At the DFT (PBEsol) level, the solute Pd on the (110) surface of Mo in Im-3m, #229 (stepped (5 4 -1) surface without reconstruction, 11.5 Å terraces, steps parallel to [1-11], one first-layer Mo at the terrace center replaced by Pd for every 8.1 Å of step) (remark: converged only to about 0.04 eV) shows a change in the work function from the clean surface's of 0.01 eV.